First-principles data

When LuScSi$_2$O$_7$ (C2) is calculated with DFT-PBEsol, the minimum distance from Si to its nearest neighbors is 1.632 Å and the maximum first-shell bond length around silicon is 1.639 Å.